HfAl (P4/mmm) was studied in DFT (PBEsol), where its lowest zone-center optical phonon frequency (negative if imaginary) equals 230.6 cm⁻¹.